When TiNb2Ru2N5 in P3m1 is calculated with r2SCAN+SOC, the formation energy from the elements is -0.47 eV/atom.

When BaSrI3Cl in R3m is calculated with DFT (PBEsol), the formation energy from the elements is -2.06 eV/atom.

When ScRuGa5 in P4/mmm is calculated with DFT (PBEsol), the formation energy from the elements is -0.48 eV/atom.

We ran SevenNet-0 (machine-learned potential) on CaY2Cu in P4/mmm and found that its formation energy from the elements is -0.07 eV/atom.

When CuPt3Al8 in Pm-3m is calculated with OFR2, the formation energy from the elements is -0.74 eV/atom.

We ran DFT (PBEsol) on Ti6InGe in P-6m2 and found that its formation energy from the elements is -0.31 eV/atom.

When Cs3Li2I5 in Imm2 is calculated with MACE-MPA-0 (machine-learned potential), the formation energy from the elements is -1.54 eV/atom.

When ordered Mg0.5Hg0.5Te in Pmn21 is calculated with DFT-LDA, the formation energy from the elements is -0.47 eV/atom.

When LuAgSe2 in P2/m is calculated with DFT-LDA (remark: doubtful: it includes the strain energy of another functional's geometry), the formation energy from the elements is -1.09 eV/atom.

When Pb2GeSiSe8 in C2/m is calculated with SCAN+rVV10 (remark: doubtful: it includes the strain energy of another functional's geometry), the formation energy from the elements is -0.14 eV/atom.

When VPdNi2Ge2 in P4mm is calculated with rMS-RPBEl (remark: doubtful: it includes the strain energy of another functional's geometry), the formation energy from the elements is -0.36 eV/atom.

When Ta2PtPd in Amm2 is calculated with DFT (PBEsol), the formation energy from the elements is -0.40 eV/atom.

We ran HSE06+D3(BJ) on MoWReS5Te in Cm and found that its formation energy from the elements is -0.73 eV/atom.

When V8MoWAl2 in I4/mmm is calculated with hybrid DFT (HSE06), the formation energy from the elements is -0.16 eV/atom.

When Ba6MgZnSe8 in R32 is calculated with hybrid DFT (HSE06), the formation energy from the elements is -1.95 eV/atom.

When ordered Mg0.5Zn0.5S in P-4m2 is calculated with PET-OMAD-S+D3(BJ) (machine-learned potential), the formation energy from the elements is -1.17 eV/atom.

We ran DFT (PBEsol) on C11b TaNi2 and found that its formation energy from the elements is -0.35 eV/atom.

We ran DFT (r2SCAN) on VTaC in R3m and found that its formation energy from the elements is -0.51 eV/atom.

We ran MACE-MPA-0 (machine-learned potential) on LaZr3 in Pmm2 and found that its formation energy from the elements is 0.14 eV/atom.

When VMo in Pm-3m is calculated with LAK, the formation energy from the elements is -0.11 eV/atom.

When MoBiAs in C2/m is calculated with optB86b-vdW (remark: doubtful: it includes the strain energy of another functional's geometry), the formation energy from the elements is 0.16 eV/atom.

When K3La2TbS6 in C2/m is calculated with DFT (r2SCAN), the formation energy from the elements is -2.22 eV/atom.

We ran DFT (r2SCAN) on SrInAlGe2 in P3m1 and found that its formation energy from the elements is -0.42 eV/atom.

We ran DFT (r2SCAN) on Mg3ZnS4 in P4/mmm and found that its formation energy from the elements is -1.42 eV/atom.

When Na2MnSnSTe3 in Cm is calculated with optB88-vdW (remark: doubtful: it includes the strain energy of another functional's geometry), the formation energy from the elements is -0.52 eV/atom.

We ran SCAN+rVV10 on Mg4ZnSe5 in I-4m2 and found that its formation energy from the elements is -1.29 eV/atom.

We ran SCAN+rVV10 on Nb4CuSn in I422 and found that its formation energy from the elements is 0.00 eV/atom.

When CaCu2Au3 in P6/mmm is calculated with hybrid DFT (HSE06) (remark: doubtful: it includes the strain energy of another functional's geometry), the formation energy from the elements is -0.33 eV/atom.

We ran hybrid DFT (HSE06) on BaMgCu2V2O8 in P-3 and found that its formation energy from the elements is -2.28 eV/atom.

We ran N12 on Li3H3P2 in Pm and found that its formation energy from the elements is -0.23 eV/atom.

When Sc2Y in P6/mmm is calculated with MACE-MPA-0 (machine-learned potential), the formation energy from the elements is 0.07 eV/atom.

When ordered CdAs1.5P0.5 in C2 is calculated with DFT (r2SCAN), the formation energy from the elements is -0.15 eV/atom.